DFT results

| crystal | symmetry | method | states at the Fermi level [per eV per atom] |
|---|---|---|---|
| AlMgBaGe2 | #119 | DFT (r2SCAN) | 0.38 |
| Al3GaZn2 | #194 | DFT (r2SCAN) | 0.31 |
| Al3GaZr2 | #166 | DFT (r2SCAN) | 0.20 |
| AgNi2Y2 | #127 | DFT (r2SCAN) | 0.69 |
| In2Rh2Ca | #127 | DFT (r2SCAN) | 0.34 |
| Co2Mn8C | #47 | DFT (r2SCAN) | 0.65 |
| Co6MnCr5 | #65 | DFT (r2SCAN) | 0.59 |
| Au2Mg4Ge | #166 | DFT (r2SCAN) | 0.27 |
| Ga9Y2Ca | #123 | DFT (r2SCAN) | 0.46 |
| Hf2CrB2 | P4/mbm | DFT (r2SCAN) | 0.40 |
| In2AuAgO4 | #187 | DFT (r2SCAN) | 0.024 |
| TaCe2S6 | #14 | DFT (r2SCAN) | 0.72 |
| AuRh3La2Ge4 | #115 | DFT (r2SCAN) | 0.60 |
| GaBi12O20 | #197 | DFT (r2SCAN) | 0.38 |
| YSr2Te3 | #12 | r²SCAN+rVV10 | 0.38 |
| AlRu4Zr3 | #47 | DFT (r2SCAN) | 0.28 |
| Cr5V4Nb | #123 | DFT (r2SCAN) | 0.97 |
| Ce3O3S2 | #62 | DFT (r2SCAN) | 0.90 |
| Al2ZnAg | #160 | DFT (r2SCAN) | 0.18 |
| AlPd2Ba2 | #43 | DFT (r2SCAN) | 0.64 |
| CaTi2Al20 | Fd-3m | DFT (r2SCAN) | 0.30 |
| Al3Rh2RuSc3 | #189 | DFT (r2SCAN) | 0.74 |
| NiV2P3 | #12 | DFT (r2SCAN) | 0.42 |
| SnMgSr | #62 | DFT (r2SCAN) | 0.018 |